Simulation summary

Calculations on ZnTe (F-43m) with Sb on 1.56% of the Te sites (2.8×10²⁰ cm⁻³) (periodic array of neutral dopants, at the undoped r2SCAN+rVV10 lattice, site symmetry -43m) with r²SCAN (remark: not checked against measurements) yield a mean bond distance between the antimony atom and its first neighbours of 2.563 angstrom, a displacement of the Sb atom from its ideal lattice site of 0.00 angstrom and an average nearest-neighbor distance of the replaced atom in the undoped crystal of 2.633 angstrom.